With HSE06 hybrid DFT, we obtain for the (Ca_Ga–F_O) defect complex in monoclinic Ga₂O₃ (charge +1, spin 1/2, on the O site with 3 Ga at a mean 1.91 Å and the Ga site with 6 O at a mean 2.00 Å, about C1 symmetry, nucleus: Ga with 6 O at 1.94 to 2.08 Å, 4.4 Å from the atom with the most spin) a ⁶⁹Ga quadrupole coupling constant of 12.0 MHz, an EFG asymmetry parameter η of 0.21, an integrated spin magnetization in the atom's Voronoi volume of 0.000 electrons and a d-projected spin magnetization within the atom's PAW sphere of 0.001 electrons.

With r2SCAN meta-GGA, we obtain for an O atom (bonded to 2 In and 1 Zn; 2.38 Å from the defect) at an O vacancy holding one H (charge -1; as H on metal; the missing O was bonded to 3 In and 1 Zn; nearest metals Zn at 2.1 Å, In at 2.3 Å, In at 2.5 Å, In at 2.5 Å and In at 2.8 Å) in amorphous InGaZnO₄ with a low mass density of 5.53 g cm⁻³ (remark: such values missed their lab check; a learned potential made the glass; it may ionize in a larger cell; metals trap two of the electrons, and in HSE06 such forms are almost never as stable as charge +1) a NQCC C_Q for ¹⁷O of 2.81 MHz and an EFG asymmetry parameter η of 0.77.

Calculations on a bilayer of GaSe-type Ga2SSe (Se-Ga-Ga-S from the bottom) on HfS2 sliding from AbC AccA to AbC BaaB stacking (anion positions in capital letters, lowest plane first, strained to remove the lattice mismatch) with DFT-LDA (remark: not checked against measurements; the LDA lacks long-range dispersion) yield an interlayer binding energy (in AbC AccA stacking) of 10.89 meV/Å².

Calculations on a surface O atom (bonded to 3 Zr, and to P of the adsorbate; 0.6 Å below the adsorbate-free surface's top heavy atom) beside reacted PCl3 (split into ClP (on O) and 2 × Cl (on Zr)) on hydroxylated monoclinic ZrO₂ (1̄11) facet with 4.5 μ-OH groups per nm² (adsorbate coverage of 0.75 per nm²) with PBEsol ΔSCF on r2SCAN+rVV10 geometries (remark: its lab check passed, but had no case like this; other products may be lower) yield a binding energy Eb of the oxygen 1s level with respect to the vacuum level of the surface without adsorbates (calibrated to one measured line) of 536.47 eV and a ΔBE(O 1s) vs. the substrate peak of 1.64 eV.

With rev-vdW-DF2, we obtain for subsurface interstitial B under the Al/Rh-terminated RhAl(110) surface (1.3 B atoms/nm², most stable site 2.15 to 4.3 Å deep) a vibrational wavenumber of B in the frozen host (lowest of its three modes) of 540 cm⁻¹, a B vibrational frequency (second highest of three modes, frozen lattice) of 558 cm⁻¹ and a frozen-host frequency of the hardest of the three vibrational modes of the boron atom of 758 cm⁻¹.

With r2SCAN meta-GGA, we obtain for H interstitial defect in a-In-Ga-Sn-Zn-O (In:Ga:Sn:Zn = 2:1:1:2 at.) (mean of the samples) (remark: a learned potential made the glass; not checked against measurements; the RPA puts such levels lower in energy) a position of the (+1/-1) defect level below the bottom of the conduction band (energetically most favourable site for each charge, hydride centres only at -1) of -1.24 eV.

With r2SCAN meta-GGA, we obtain for the point defect Os_Ga in zincblende GaAs (lowest-energy configuration for each charge state) an isotropic elastic dipole in charge state +1 with the Fermi level at the VBM (positive for lattice expansion) of -0.5 eV.

With r2SCAN meta-GGA, we obtain for a freestanding (111) thin film (t = 1.19 nm) of Ag [Fm3̄m] (slab of 5 atomic layers, ordered F adlayer (6.9 atoms/nm²) on the top surface, 300 K, transport along [101̄]) (remark: not checked against measurements) a ballistic Landauer conductance per unit width at μ − EF = -0.2 eV of 9.91 G₀/nm, a ballistic Landauer conductance per unit width at μ − EF = -0.1 eV of 9.85 G₀/nm, a ballistic Landauer conductance per unit width at μ − EF = +0.1 eV of 10.1 G₀/nm and a ballistic Landauer conductance per unit width at μ − EF = +0.2 eV of 9.90 G₀/nm.

With r2SCAN+rVV10, we obtain for the etch step (*Si)2(*SiF)SiF → the surface without it + SiF2(g) (SiF2 leaving, with its neighbour's F; doped with P; P in place of a subsurface Si, two bonds from the site) on Si(100)-(2×1):F with one F per dimer atom (A_cell = 1.18 nm²) (remark: not checked against measurements; a state is metallic, and so sensitive to the k-mesh; for the first to leave a perfect terrace; for very heavy doping, and the dopant's effect is uncertain by about 0.1 eV) an E(adsorbed products) − E(reactants), before desorption of 3.83 eV.

Calculations on a Pt atom (in a molecule with no bond to the surface; bonded to 8 C) of intact adsorbed Pt(MeCp)Me3 on non-crystalline Al₂O₃ carrying 7.2 OH per nm² of surface (adsorbate coverage of 0.90 per nm²) with PBEsol ΔSCF on r2SCAN+rVV10 geometries (remark: its lab check passed, but had no case like this; one small patch, and a learned potential made the glass; the surface is metastable, as it has a lower form; its calibration, in a metal, may not carry over; less sure for a transition metal in a compound) yield a binding energy Eb of the platinum 4f7/2 level with respect to the vacuum level of the surface without adsorbates (calibrated to one measured line) of 78.04 eV.

Calculations on the (V_O–V_O) defect complex in HfZrO₄ [Pc] (on the O site with 2 Hf + 1 Zr neighbours at a mean 2.11 Å and the O site with 2 Hf + 2 Zr neighbours at a mean 2.19 Å, net spin 1 μB at charge +3 and 0 μB at charge +2, metastable configuration at charge +3) with HISS (remark: one charge is never the lowest (negative U); the pair isn't bound at some charges; from an extrapolated curve; such barriers missed their lab check, and real ones can be far lower) yield a classical barrier to electron trapping by the defect in charge state +3, from configuration-coordinate curves of 0.45 eV.

With CCSD(T)//ωB97X-D3(BJ), we obtain for the gas-phase dissociative ionization e⁻ + TaCl3(NMe2) → TaCl2(NMe2) + Cl⁺ + 2 e⁻ (remark: not checked against measurements; a ground state's spin is unsure) a 0 K thermochemical threshold energy of 17.42 eV.

With HISS, we obtain for an O vacancy near the interface of monoclinic HfO2(001) on amorphous SiO2 (6.0 Å into the amorphous SiO2 from interface 1, total charge 0, reaction: Si-Si + HCl → Si-Cl + H-Si) (remark: one path at one site in one model; not checked against measurements) a reverse activation energy of 2.15 eV.

Calculations on adsorbed BH₂ on Ru(0001) with preadsorbed O at 11.8 atoms/nm² (slab cell with a surface area of 1.02 nm²) with r2SCAN+rVV10//rev-vdW-DF2 (remark: the same calculation in rev-vdW-DF2 missed its lab check on clean surfaces) yield a ΔE_form (ref. BH₃(g) and H₂(g)) of -1.56 eV and an adsorption energy relative to that on the clean surface (positive = destabilized) of 0.99 eV.

Calculations on the reaction MoH2(EtCp)2* → MoH2(cyclo[C(CHCH3)CHCHCHCH])(EtCp)* + H* on Mo(110) precovered with 9.1 NH per nm² (slab cell with a surface area of 1.75 nm²) with harmonic transition-state theory on rev-vdW-DF2 (remark: this method missed its lab check on clean surfaces' barriers; the layer has a lower arrangement that the search missed; the layer rearranges into a higher form than its reference, and a lower one may exist; may be too fast, as any rise to the separated fragments isn't counted) yield a log10 of the probability of reaction per impinging gas molecule at 300 °C, provided the layer does not block it of 0.0.

With RPBE, we obtain for interstitial fluorine at the (210)[001] Σ5 symmetric tilt grain boundary of L1₂ Al₃Sc (1 solute atom per 1.12 nm²) (remark: not checked against measurements; on the faces it's nearly two separate defects) a change in ideal work of separation per segregant atom, Rice-Wang thermodynamic model, segregant at its most favourable site on either fracture surface (negative if embrittling) of -1.77 eV.